Calculated properties

According to HSE06, the indium telluride InTe3 in Cmcm has a calculated fundamental gap including spin–orbit effects of 0.00 eV.